At the HSE06 + spin-orbit coupling level, the junction between Sn0.09375Ge0.90625 and Si on a (001) Si0.71875Ge0.28125 substrate shows a barrier height for electrons going from Sn0.09375Ge0.90625 to Si of -0.503 eV, a barrier height for holes going from Sn0.09375Ge0.90625 to Si of 1.11 eV, a calculated energy gap of Sn0.09375Ge0.90625 of 0.329 eV and a calculated energy gap of Si of 0.940 eV.

According to a dielectric-dependent hybrid + spin-orbit coupling, the junction between NaNbO3 and NaSbO3 on a (001) Ba0.5Sr0.5TiO3 substrate (remark: this method failed a lab check: barrier for electrons) has a barrier height for electrons going from NaNbO3 to NaSbO3 of -0.916 eV.